Simulation summary

rVV10 gives Ca2BrCl7 (P1) (remark: doubtful: it includes the strain energy of another functional's geometry) an energy of mixing from CaCl4 and CaBr4 in the P-1 structure of 13.30 meV/atom.